Crystal & Symmetry & Case & Functional & Directionally averaged hole effective mass (harmonic mean) [m_e] & Largest local spin magnetic moment μ$_{spin}$ [μB] & Energy relative to the unstrained structure [meV per atom] & ⟨σ$_∥$⟩ (tension positive) [GPa] \\
\hline
tetragonal MnZnTe$_2$ & P$\bar{4}$m2 & -0.75% biaxial strain in the (001) plane & DFT (PBEsol) & 0.668 & 3.997 & 0.474 & -0.342 \\